DFT results

compound  space group  system  functional  calculated energy band gap [eV]
RuCo2Ni2  C2/m  -  optPBE-vdW  0.0
monoclinic RhRu5  Cm  (0 1 0) face, 5.4 Å slab  r²SCAN  0.0
tetragonal Mg2Sn5  P4/mbm  -  HSE  0.0
BaCa2Sn  Cmcm  (001) surface, 13.5 Å film  HSE03+SOC  0.0
monoclinic MgPbSe2  C2/m  -  HSE12  1.7
cubic CoGaMnTa  F-43m  -  HSE  1.1
AlCoIr2  -  (11-20) surface slab, ca. 8 Å thick  DFT-LDA  0.0
monoclinic AsNbSe5  P2_1/m  -  DFT-LDA  0.0
trigonal LaLi2NaP2  P-3m1  (10-10) face, 11.1 Å slab  GGA-PBEsol  0.6
tetragonal AlBaGa3  I4mm  -  HSE  0.0
tetragonal AlAsHf2Ni2  I-42d  -  DSH  0.3
monoclinic Bi8S2SeTe3  Pm  -  HSE06+D3(BJ)  0.0
Pt2In3  -  (0001) film, about 11 Å thick, with Sn for the outermost In  HSE  0.0
hexagonal Al3Rh  P6_3/mmc  (11-20) face, 4.3 Å slab  HISS  0.0
MgS3Y2  -  (100) surface slab, slab thickness ca. 8 Å, Miller indices {110} in the underlying cubic lattice, Sc substitution at the outermost Y positions  HSE  0.0
monoclinic AgCdGaTe3  Cm  (0 1 0) face, 6.7 Å slab  HISS+SOC  2.0
Zr4Ta2Si5  C2/m  -  HSE  0.0
monoclinic S8Se2TaW4  Cm  free-standing 2D crystal, layer number N = 1  HISS  0.0
hexagonal NiRu3  P-6m2  (11-20) face, 5.3 Å slab  optB86b-vdW  0.0
monoclinic As5Bi3Se12  Pm  -  mTASK  1.2
cubic CrMnRuSb  F-43m  (1 1 0) face, 8.6 Å slab  PBEsol+DMFT  0.0
Ba8Au2P  C2/m  (100) surface, 19.9 Å film  HSE  0.0
TaW2Mo  F-43m  -  GGA-PBEsol  0.0
monoclinic BaCa3O12Ru4  Pm  -  MS-PBEl  0.0